When TmMgGa (P-62m, no. 189) is calculated with GGA-PBE, the modulus of rigidity is 50 GPa and the Young's modulus E is 119 GPa.

When Li2NiO3 (C2/m, no. 12) is calculated with r²SCAN+U, the modulus of rigidity is 92 GPa and the Young's modulus E is 224 GPa.

We ran r²SCAN+rVV10 on HgO (R-3) and found that its modulus of rigidity is 8 GPa and its Young's modulus E is 23 GPa.

When TbNi2Sn2 (P21/m) is calculated with GGA-PBE, the modulus of rigidity is 23.8 GPa and the Young's modulus E is 66 GPa.

When TlNbOCl4 (C2, no. 5) is calculated with r²SCAN+rVV10, the modulus of rigidity is 15 GPa and the Young's modulus E is 37 GPa.

We ran r²SCAN on Sc2AsS (P4/mmm, no. 123) and found that its modulus of rigidity is 67.4 GPa and its Young's modulus E is 165 GPa.

We ran GGA-PBE on A15 Nb3Rh and found that its modulus of rigidity is 88 GPa and its Young's modulus E is 230 GPa.

We ran r²SCAN on NaRh2Zn3 (P6/mmm, no. 191) and found that its modulus of rigidity is 44 GPa and its Young's modulus E is 114 GPa.

When KNaMo2O6 (Fm-3m, no. 225) is calculated with GGA-PBE, the modulus of rigidity is 111 GPa and the Young's modulus E is 279 GPa.

When TaNb3Fe2B4 (Amm2, no. 38) is calculated with r²SCAN, the modulus of rigidity is 173 GPa and the Young's modulus E is 422 GPa.

When LaPtBH (P4/nmm, no. 129) is calculated with r²SCAN, the modulus of rigidity is 63 GPa and the Young's modulus E is 161 GPa.

When Na3AgS2 (Ibam, no. 72) is calculated with GGA-PBE, the modulus of rigidity is 13.9 GPa and the Young's modulus E is 36 GPa.